Computed values

When Cu2NiGeS4 [Fmm2, orthorhombic] is calculated with DFT (PBEsol), the density of states within about 0.4 eV of the Fermi level is 0.643 states/eV per atom and the spin polarisation near the Fermi level is -8.10 %.
When a neutral vacancy on the titanium sublattice in Ti2NbZn [I4/mmm, tetragonal] (supercell of 36 atoms) is calculated with DFT (PBEsol), the density of states within about 0.4 eV of the Fermi level is 1.009 states/eV per atom.
We ran HISS on the (110) surface of YbPb [P4/mmm] (10.0 Å film) and found that its work function is 3.1 eV.
We ran r2SCAN meta-GGA on SmNi2Sb2 [P4/nmm, tetragonal] (remark: not the ground state) and found that its net moment is 1.1 μB/atom.
When the SrRuGe3 (100) surface [I4mm, tetragonal] (t_film = 8.9 Å) is calculated with r2SCAN meta-GGA, the surface energy is 0.9 J/m2.
When the RuCoNi (110) surface [I4mm, tetragonal] (t_film = 10.8 Å) is calculated with r2SCAN meta-GGA, the density of states within about 0.2 eV of the Fermi level is 0.947 states/eV per atom, the spin polarisation near the Fermi level is -17.24 % and the largest spin moment on one atom is 2.103 μB.
When the LaSbO4 (001) surface [C2/c, monoclinic] (t_film = 8.2 Å) is calculated with DFT (PBEsol), the ionization energy is 5.7 eV.
When Y substituting for Sr in Sr2GdNbO6 [P21/c] (25% Y) is calculated with r2SCAN meta-GGA (remark: doubtful: the cells may be in different spin or electronic states, so their differences needn't come from the stated change), the computed widest gap near the Fermi level is 3.359 eV.
We ran DFT-LDA on a two-dimensional structure of In2Te3 [P1, triclinic] (3 monolayers) (remark: doubtful) and found that its ionization energy is 5.5 eV.
We ran r2SCAN+SOC on the SrIr2As2 (100) surface [I4/mmm, tetragonal] (t_film = 4.0 Å) (remark: doubtful: it includes the strain energy of another functional's geometry) and found that its surface energy is 0.9 J/m2.
When the BaMg3 (0001) surface [P63/mmc, hexagonal] (t_film = 8.0 Å) is calculated with DFT (PBEsol) (remark: doubtful: the cell, or its vacuum, may be too small for this result), the surface energy is 0.5 J/m2.
We ran r2SCAN+rVV10 on C54 TiGe2 and found that its density of states within about 0.2 eV of the Fermi level is 0.335 states/eV per atom.
We ran MACE-MPA-0 (machine-learned potential) on a germanium-on-silicon substitution in Hf4SiN2 [Cmcm, orthorhombic] (on 1 of 4 sublattice sites) and found that its substitution energy is 0.2 eV.
When Pb substituting for Si (4-fold site) in BaSi4O9 [P-6c2] (1 in 8) is calculated with r2SCAN meta-GGA, the substitution energy is 7.7 eV.
When the Sc5HfN6 (010) surface [C2/m, monoclinic] (t_film = 9.5 Å) is calculated with BEEF-vdW, the density of states within about 0.2 eV of the Fermi level is 0.242 states/eV per atom.
When a neutral Ir vacancy (site 2 of 3) in La2Ir4GaSi3 [P-4m2] (30-atom cell) is calculated with DFT (PBEsol), the density of states within about 0.4 eV of the Fermi level is 0.575 states/eV per atom.
We ran vdW-DF3-opt2 on Y5NiTe4 [I4/m, tetragonal] and found that its volume is 28 Å³/atom.
When CsCl-type NiMn is calculated with DFT (PBEsol), the density of states within about 0.4 eV of the Fermi level is 0.798 states/eV per atom, the spin polarisation near the Fermi level is -41.65 % and the largest spin moment on one atom is 3.432 μB.
When the V7Pt (100) surface [I4/mmm, tetragonal] (t_film = 6.3 Å) is calculated with HSE06 hybrid DFT, the density of states within about 0.2 eV of the Fermi level is 0.852 states/eV per atom.
We ran HSE06 hybrid DFT on a neutral vacancy on the manganese sublattice (site 1 of 2) in Mn3PtN [P-4m2, tetragonal] (supercell of 40 atoms) and found that its density of states within about 0.4 eV of the Fermi level is 0.244 states/eV per atom, its spin polarisation near the Fermi level is -4.09 %, its net spin moment of the cell is 4.969 μB and its largest spin moment on one atom is 3.797 μB.
We ran r2SCAN meta-GGA on Sr2Pd3InSn4 [P-4m2, tetragonal] and found that its lattice constant a is 4.547 Å and its lattice constant c is 11.70 Å.
When a manganese-on-magnesium substitution (next to 4 Ir, 4 Li and 6 Mg) in Li2MgIr [P-43m, cubic] (on 1 of 8 sublattice sites) is calculated with DFT (PBEsol), the density of states within about 0.4 eV of the Fermi level is 0.391 states/eV per atom, the spin polarisation near the Fermi level is 12.56 %, the net spin moment of the cell is 3.623 μB and the largest spin moment on one atom is 3.235 μB.
When an arsenic-on-indium substitution in cubic InN (on 1 of 16 sublattice sites) is calculated with rev-vdW-DF2, the computed gap between filled and empty levels is 0.000 eV.
We ran HISS+SOC on the (100) surface of In2SnTeO8 [Cmmm] (10.0 Å film) (remark: doubtful: the gap is so narrow that the bands may be crossed or inverted) and found that its computed smallest direct gap is 0.123 eV.